{"compound": "MoO2I* dissociation to MoOI* + O* at the (110) surface of molybdenum", "method": "harmonic transition-state theory on RPBE//rev-vdW-DF2", "remark": "the saddle has no imaginary mode on a rigid slab; an earlier saddle may be higher", "log10(k_rev/s⁻¹) at 300 °C, per site at unit coverages": 6.6}
{"compound": "*NH3 + *F → *NH2 + *HF on Ir(211)", "method": "harmonic transition-state theory on optB88-vdW//rev-vdW-DF2", "remark": "the same calculation in rev-vdW-DF2 missed its lab check on barriers", "log10(k_rev/s⁻¹) at 300 °C, per site at unit coverages": 7.5}
{"compound": "*AlH(CH3)2Cl + *CoCl → *AlH(CH3)Cl + *Co(CH3)Cl on the mixed Al/Co-terminated CoAl(110) surface", "method": "harmonic transition-state theory on r²SCAN+rVV10//rev-vdW-DF2", "remark": "the same calculation in rev-vdW-DF2 missed its lab check on barriers; the energy of spin polarization is rev-vdW-DF2's; only an estimate, as no saddle converged; the slab's lower magnetic state isn't used; further bonds break past the saddle", "log10(k_rev/s⁻¹) at 300 °C, per site at unit coverages": 4.7}
{"compound": "the reaction MoO(NH3)Cl4* → MoOCl4* + NH3* on Mo/N-terminated β-Mo2N(001)", "method": "harmonic transition-state theory on optB88-vdW//rev-vdW-DF2", "remark": "the same calculation in rev-vdW-DF2 missed its lab check on barriers; the program warned about an electronic state; only an estimate, as no saddle converged; further bonds break past the saddle", "log10(k_rev/s⁻¹) at 300 °C, per site at unit coverages": -0.8}
{"compound": "formation of TiCpCl2* and AlH2Cl* from TiCpCl3* and AlH2* on the Al-terminated γ-TiAl(110) slab", "method": "harmonic transition-state theory on rev-vdW-DF2", "remark": "this method missed its lab check on barriers; a bond is so stretched that an adsorbate may be little more than its pieces", "log10(k_rev/s⁻¹) at 300 °C, per site at unit coverages": -0.3}
{"compound": "CO_ad → Cad + O_ad on Ni/Si-terminated NiSi(111)", "method": "harmonic transition-state theory on optB88-vdW//rev-vdW-DF2", "remark": "the same calculation in rev-vdW-DF2 missed its lab check on barriers; the surface itself rearranges", "log10(k_rev/s⁻¹) at 300 °C, per site at unit coverages": -4.5}
{"compound": "reaction RuF* → Ru* + F* on Ru(0001) precovered with 9.8 NH per nm²", "system": "1.02 nm² cell", "method": "harmonic transition-state theory on optB88-vdW//rev-vdW-DF2", "remark": "the same calculation in rev-vdW-DF2 missed its lab check on clean surfaces' barriers; the layer rearranges into a higher form than its reference, and a lower one may exist; the barrier may be too high, as the path starts above the reactants' lowest state", "log10(k_rev/s⁻¹) at 300 °C, per site at unit coverages": 6.5}
{"compound": "*RhCl(PF3)2 + *Si → *Rh(PF3)2 + *SiCl on Rh(211)", "method": "harmonic transition-state theory on r²SCAN+rVV10//rev-vdW-DF2", "remark": "the same calculation in rev-vdW-DF2 missed its lab check on barriers; the barrier may be far too high, as the path may not begin at the reactant's lowest pose; only an estimate, as no saddle converged; the slab's lower magnetic state isn't used; further bonds break past the saddle", "log10(k_rev/s⁻¹) at 300 °C, per site at unit coverages": -0.4}
{"compound": "loss of one I atom from adsorbed NbI2 to the surface, forming NbI* and I*, on Si-terminated NbSi2(10-12)", "method": "harmonic transition-state theory on r²SCAN+rVV10//rev-vdW-DF2", "remark": "the same calculation in rev-vdW-DF2 missed its lab check on barriers", "log10(k_rev/s⁻¹) at 300 °C, per site at unit coverages": 9.7}
{"compound": "reaction Mo(N(CH3)2)4* → Mo(N(CH3)2)3* + N(CH3)2* on Si-terminated tetragonal MoSi2(112)", "method": "harmonic transition-state theory on RPBE//rev-vdW-DF2", "remark": "the path may rise further; the barrier may be too low, as DFT didn't follow the whole path; only an estimate, as no saddle converged", "log10(k_rev/s⁻¹) at 300 °C, per site at unit coverages": -20.3, "log10 of the reactive sticking probability at 300 °C": -16.4}
{"compound": "the reaction Si3H8* → SiH3SiHSiH3* + H* on Si-terminated TiSi(210) (axes b < c < a)", "method": "harmonic transition-state theory on r²SCAN+rVV10//rev-vdW-DF2", "remark": "the same calculation in rev-vdW-DF2 missed its lab check on barriers; it probably has a faster way to split", "log10(k_rev/s⁻¹) at 300 °C, per site at unit coverages": 6.9, "log10 of the reactive sticking probability at 300 °C": 0.0}
{"compound": "the reaction BHCl2* → BHCl* + Cl* on Cu(111)", "method": "harmonic transition-state theory on RPBE//rev-vdW-DF2", "log10(k_rev/s⁻¹) at 300 °C, per site at unit coverages": 9.2, "log10 of the reactive sticking probability at 300 °C": -8.5}